When BaSr2O3 (P-3m1, no. 164) is calculated with AFQMC on cohesion (against r²SCAN), the correction by AFQMC to the cohesive energy is -0.10 eV per atom.

We ran AFQMC on cohesion (against r²SCAN+rVV10) on Ag2CdBr4 (I-42m, no. 121) and found that its correction by AFQMC to the cohesive energy is -0.08 eV per atom.